Simulation summary

Q: What does HSE06 on r2SCAN geometries give for an O atom (bonded to 1 In and 2 Ga at 1.84 to 2.21 Å) in amorphous phase of InGaZnO$_4$ (270 K/ps quench) (defect-free, quenched sample 3) (remark: such values missed their lab check; a learned potential made the glass)?
A: The ¹⁷O quadrupolar coupling constant C_Q is 6.94 MHz.

Q: What does r²SCAN give for an O atom (bonded to 3 In and 1 Zn; 3.91 Å from the defect) at interstitial H (charge -1; as a hydroxyl; nearest metals In at 2.6 Å, In at 2.7 Å, In at 2.8 Å, In at 2.8 Å and Zn at 3.1 Å) in amorphous InGaZnO_x (In/Ga/Zn molar ratio 4/2/3) (remark: such values missed their lab check; a learned potential made the glass; it may ionize in a larger cell; metals trap two of the electrons, and in HSE06 such forms are almost never as stable as charge +1; includes a lasting rearrangement of the glass; the sign means little, as η is near 1)?
A: The ¹⁷O quadrupolar coupling constant C_Q is 2.37 MHz and the EFG asymmetry parameter η is 0.91.

Q: What does LAK on r2SCAN geometries give for an O atom (bonded to 3 Ga; 3.03 Å from the defect) at an O vacancy (charge +2; the missing O was bonded to 2 Ga and 2 Zn; nearest metals Ga at 1.8 Å, Zn at 2.3 Å, Zn at 2.6 Å, Ga at 2.6 Å and Zn at 3.0 Å) in gallium zinc oxide (amorphous, 2 Ga per 1 Zn) (remark: such values missed their lab check; a learned potential made the glass; includes a lasting rearrangement of the glass)?
A: The ¹⁷O quadrupolar coupling constant C_Q is 5.51 MHz.

Q: What does LAK on r2SCAN geometries give for an O atom (bonded to 1 In, 1 Ga and 1 Zn; 3.53 Å from the defect) at an O vacancy holding two H (charge +2; as one H on metal and a hydroxyl; the missing O was bonded to 1 In, 2 Ga and 1 Zn; nearest metals Zn at 1.8 Å, In at 2.0 Å, Ga at 2.4 Å, Ga at 2.8 Å and Ga at 3.2 Å) in amorphous In-Ga-Zn oxide (In:Ga:Zn = 1:2:1) (remark: such values missed their lab check; a learned potential made the glass; includes a lasting rearrangement of the glass)?
A: The ¹⁷O quadrupolar coupling constant C_Q is 5.47 MHz.

Task: estimate the r²SCAN result for an O atom (of a hydroxyl; neighbours In at 2.13 Å (which has 6 O), In at 2.18 Å (6 O), In at 2.51 Å (5 O); H at 1.004 Å; 1.0 Å from the defect) at interstitial H (charge -1; as a hydroxyl; nearest metals In at 2.8 Å, In at 2.8 Å, In at 2.9 Å, In at 3.0 Å and In at 3.1 Å) in amorphous InGaZnO_x (In/Ga/Zn molar ratio 2/1/1) (remark: such values missed their lab check; a learned potential made the glass; it may ionize in a larger cell; metals trap two of the electrons, and in HSE06 such forms are almost never as stable as charge +1; includes a lasting rearrangement of the glass).
Answer: ¹⁷O quadrupolar coupling constant C_Q -4.21 MHz and EFG asymmetry parameter η 0.59

Q: What does r2SCAN with semicore states give for an O atom (bonded to 3 In at 2.02 to 2.22 Å) in In$_2$O$_3$ in the amorphous phase (defect-free, quenched sample 1) (remark: such values missed their lab check; a learned potential made the glass; the sign means little, as η is near 1)?
A: The ¹⁷O quadrupolar coupling constant C_Q is -4.66 MHz.

Q: What does LAK on r2SCAN geometries give for an O atom (bonded to 2 In and 2 Ga; 3.67 Å from the defect) at interstitial H (charge -1; as a hydroxyl; nearest metals Ga at 2.5 Å, In at 2.5 Å, Ga at 2.6 Å, Ga at 3.0 Å and Ga at 3.0 Å) in amorphous InGaZnO_x (In/Ga/Zn molar ratio 2/3/1) (remark: such values missed their lab check; a learned potential made the glass; it may ionize in a larger cell; metals trap two of the electrons, and in HSE06 such forms are almost never as stable as charge +1)?
A: The ¹⁷O quadrupolar coupling constant C_Q is -2.38 MHz.

Task: estimate the LAK on r2SCAN geometries result for an O atom (bonded to 1 In and 2 Zn at 1.97 to 2.05 Å) in amorphous InGaZnO_x (In/Ga/Zn molar ratio 1/1/4) (defect-free, quenched sample 1) (remark: such values missed their lab check; a learned potential made the glass).
Answer: ¹⁷O quadrupolar coupling constant C_Q 5.72 MHz

Q: What does HSE06 on r2SCAN geometries give for an O atom (bonded to 4 In at 2.11 to 2.35 Å) (the higher in coupling of 2 such) in amorphous In-Ga-Zn oxide (In:Ga:Zn = 10:1:1) (defect-free, quenched sample 4) (remark: such values missed their lab check; a learned potential made the glass)?
A: The ¹⁷O quadrupolar coupling constant C_Q is 3.69 MHz.

Q: What does LAK on r2SCAN geometries give for an O atom (bonded to 1 In, 1 Ga and 2 Zn at 1.87 to 2.17 Å) in amorphous In-Ga-Zn oxide (In:Ga:Zn = 1:4:1) (defect-free, quenched sample 2) (remark: such values missed their lab check; a learned potential made the glass)?
A: The ¹⁷O quadrupolar coupling constant C_Q is -3.33 MHz.

Task: estimate the LAK on r2SCAN geometries result for an O atom (bonded to 1 In and 2 Zn; 1.61 Å from the defect) at an O vacancy holding two H (charge +2; as one H on metal and a hydroxyl; the missing O was bonded to 2 In and 1 Ga; nearest metals Ga at 1.7 Å, In at 2.1 Å, Zn at 3.2 Å, In at 3.3 Å and Zn at 3.4 Å) in amorphous InGaZnO_x (In/Ga/Zn molar ratio 5/1/6) (remark: such values missed their lab check; a learned potential made the glass).
Answer: ¹⁷O quadrupolar coupling constant C_Q 2.99 MHz

Task: estimate the HSE06 on r2SCAN geometries result for an O atom (bonded to 2 In and 1 Ga; 3.11 Å from the defect) at interstitial H (charge -1; as H on metal; nearest metals In at 2.0 Å, In at 2.0 Å, In at 2.8 Å, In at 2.9 Å and In at 3.0 Å) in amorphous In-Ga-Zn oxide (In:Ga:Zn = 3:1:1) (remark: such values missed their lab check; a learned potential made the glass; usually not the lowest form at this charge; includes a lasting rearrangement of the glass).
Answer: ¹⁷O quadrupolar coupling constant C_Q 5.28 MHz